Simulation summary

Compound  Space group  Theory  Remark  Result
ordered Sn0.25Si0.75S2  C2, #5  DFT-r2SCAN  doubtful  hole mass (harmonic mean over directions) 0.988 m_e
Ag1 Au1 Ga2 Sm1  P4/nmm, #129  DFT-PBEsol  -  spin polarisation near the Fermi level 84.63 %; largest spin moment on one atom 5.454 μB